formula; symmetry; system; theory; remark; surface energy [J/m²]
MnCu4S5(100); No. 82; thickness t = 4.0 Å; BEEF-vdW; doubtful: it includes the strain energy of another functional's geometry; 0.44
BaCaCdPAs(110); No. 36; thickness t = 12.7 Å; PET-MAD-S 1.6+D3(BJ) (machine-learned potential); -; 1.09
TiMn2O6; P-31m; (10-10) surface, 4.1 Å film; PBEsol; "not the ground state; doubtful"; 2.14
AcOH; F-43m; (110) surface, 8.3 Å film; MACE-MPA-0 (machine-learned potential); -; 0.57
ThCrS3(001); No. 62; thickness t = 11.7 Å; HISS; "not the ground state; doubtful: it includes the strain energy of another functional's geometry"; 0.60
HfTiSi; P-62m; (10-10) surface, 18.0 Å film; HISS; doubtful: it includes the strain energy of another functional's geometry; 2.71
TiAl2(10-10); No. 194; thickness t = 4.4 Å; HSE06; doubtful: it includes the strain energy of another functional's geometry; 1.64
InNiGe(110); No. 216; thickness t = 8.4 Å; LDA; doubtful: it includes the strain energy of another functional's geometry; 1.23
Ni2GaS3; Cc; (010) surface, 16.2 Å film; PBEsol; -; 0.60
SrCaSn; F-43m; (110) surface, 13.6 Å film; PET-OMAD-S (machine-learned potential); -; 0.55
Au2Ag(001); No. 139; thickness t = 12.3 Å; BEEF-vdW; -; 0.76
CsRbLa2O4(11-20); No. 187; thickness t = 5.6 Å; LDA; doubtful: it includes the strain energy of another functional's geometry; 0.90
Mo6Ni7(10-11); No. 166; thickness t = 8.0 Å; PBEsol; -; 3.07
Ca2SnSe4(010); No. 55; thickness t = 17.5 Å; PBEsol; -; 0.62
WAlO4(010); No. 65; thickness t = 10.0 Å; r2SCAN; -; 1.01
SrB2C2(100); No. 127; thickness t = 8.1 Å; HSE06; doubtful: it includes the strain energy of another functional's geometry; 1.96